Computed values

Formula, Space group, Theory, Remark, Result
Sr8AlRh3O16, I-42m, r2SCAN meta-GGA, -, 4d-projected local density of states at the Fermi level per eV per strontium atom 0.046; 3p-projected local density of states at the Fermi level per eV per aluminum atom 0.009; 4d-projected local density of states at the Fermi level per eV per rhodium atom 1.78; 2p-projected local density of states at the Fermi level per eV per oxygen atom 0.29
AlRuMnW, F4̄3m, r2SCAN meta-GGA, -, Drude plasma frequency 2.31 eV; Fermi-surface rms average of vF 4.40 ×10⁵ m/s; resistivity–mean free path product (ρλ) 44.9 ×10⁻¹⁶ Ω m²
TaNbAu, P21/m, r2SCAN meta-GGA, -, ⟨q_Bader⟩(Ta) 0.21 e; ⟨q_Bader⟩(Nb) 0.71 e; ⟨q_Bader⟩(Au) -0.93 e
Zn₃Au₂Pt₂, C2/m, r2SCAN meta-GGA, -, ε2^inter(3 eV) 11; ε2^inter(5 eV) 5.9
C₃₀H₂₈N₄, P1̄, r2SCAN+rVV10 shifted to the HSE06 gap, -, direct optical absorption onset E_onset at 1 μm⁻¹ 4.05 eV; calculated blueshift of the absorption onset from the bandgap 0.10 eV; direct optical absorption onset E_onset at 10 μm⁻¹ 4.05 eV; α at 589 nm (direct transitions only) 0.00 per μm; ideal solar conversion efficiency of a 0.5 micron thick PV cell without phonon-assisted absorption 0.0 %
Rh₃Ni₂O₈, C2/m, r2SCAN+U, "metallic, and in good metals electrons carry most of the heat", Pugh's ratio B/G 2.29; vl 5.90 km/s; shear wave velocity 3.10 km/s; Debye velocity 3.46 km/s; Debye temperature TD 466 K; minimum lattice contribution to the thermal conductivity 1.4 W m-1 K-1
Ag8Al2Sn, C2/m, r2SCAN meta-GGA, -, "optical dielectric constant (real part, 633 nm) -14; imaginary part of the dielectric constant at a wavelength of 633 nm 14"
CrU2N3, Immm, HSE06 hybrid DFT, -, calculated Eg 0.00 eV
C8H10KNO6S, P-1, r2SCAN+rVV10, -, elastic modulus c11 36.5 GPa; elastic modulus c12 8.7 GPa; elastic modulus c13 17.8 GPa; elastic modulus c22 32.0 GPa; elastic modulus c23 9.8 GPa; elastic modulus c33 34.7 GPa
InCsIBr, Pm, r2SCAN+rVV10, -, conduction-band effective mass at 8° from the a axis 0.41 m_e; electron mass parallel to the b-axis 0.75 m_e; electron effective mass me* at 8° from the (001) normal 1.0 m_e
C₂₂H₂₈Cl₆O₉, R3m, r2SCAN+rVV10, -, elastic shear modulus 5.2 GPa; modulus of elasticity 13.9 GPa; Poisson's ratio 0.34; ρ 1.64 g/cm3; bulk modulus B 14.5 GPa; universal elastic anisotropy index 1.7
AuPdSr₂Sb₂, P6̄m2, r2SCAN+rVV10, -, ⟨q_Bader⟩(Sr) 1.45 e; ⟨q_Bader⟩(Pd) -0.80 e; ⟨q_Bader⟩(Au) -0.91 e; ⟨q_Bader⟩(Sb) -0.59 e
CuAg₂PSe₄, I4̄, r2SCAN shifted to the HSE06 gap, -, n⊥c (λ = 589 nm) 3.70; refractive index n in the crystallographic c direction at λ = 589 nm 3.79
Al₂PtIrCa, P4/nmm, r2SCAN meta-GGA, -, ε2^inter(3 eV) 8.3; ε2^inter(5 eV) 5.5
GaZn₃Mg₂, Cm, r2SCAN meta-GGA, -, shortest Zn–Zn distance 2.48 angstrom; NN Zn–Ga separation 2.49 angstrom; NN Mg–Zn separation 2.88 angstrom; NN Mg–Ga separation 2.89 angstrom
Cs2SrAs2O6, R-3m, r2SCAN meta-GGA, -, DOS effective mass md* of the conduction band 0.75 m_e; effective DOS Nc (T = 300 K) 1.6e+19 cm⁻³; ΔE to next CB 1.34 eV; hole effective mass 1.4 m_e; hole DOS effective mass 1.5 m_e; hole effective density of states (Nv) at 300 K 4.7e+19 cm⁻³
Pd₄Mg₄Sr₃, Immm, r2SCAN meta-GGA, -, ε2^inter(3 eV) 6.9; ε2^inter(5 eV) 2.3
Pt₂Sc₂Ba, I4/mmm, r2SCAN meta-GGA, -, ε2^inter(0.5 eV) 46; ε2^inter(0.75 eV) 36; ε2^inter(1 eV) 24; ε2^inter(1.25 eV) 21; ε2^inter(1.5 eV) 27; ε2^inter(2 eV) 11
Zn₃Ir₂, C2/m, r2SCAN meta-GGA, -, density of states at the Fermi level 0.42 per eV per atom
AuSc₂, P6̄2m, r2SCAN meta-GGA, -, wavelength of the reflectance dip 540 nm; R_min at the reflectivity dip 39 %
Sc₂SmRb₃Te₆, C2/m, r2SCAN+rVV10, -, NN Sc–Te separation 2.97 angstrom; NN Sm–Te separation 3.12 angstrom; NN Rb–Te separation 3.53 angstrom
Zn₃Sr₂Ba₂Si₅, P6̄m2, r2SCAN meta-GGA, -, ⟨q_Bader⟩(Ba) 1.20 e; ⟨q_Bader⟩(Sr) 1.40 e; ⟨q_Bader⟩(Zn) -0.20 e; ⟨q_Bader⟩(Si) -0.92 e
Ga₂MgCa₃, P4/mmm, r2SCAN meta-GGA, -, K0 35 GPa
CuRhLaGe₂, I4̄m2, r2SCAN meta-GGA, -, ΔEf -0.71 eV per atom